DFT results

| Crystal | Functional | Remark | Energy of the proposed path's top above the separately adsorbed reactants [eV] |
|---|---|---|---|
| conversion of Ta(NH2)Br* + H* to Ta(NH2)* + HBr* on the N termination of ε-TaN(10-11) | optB88-vdW//rev-vdW-DF2 | the same calculation in rev-vdW-DF2 missed its lab check; probably too high; no saddle, and the path may rise further | 3.38 |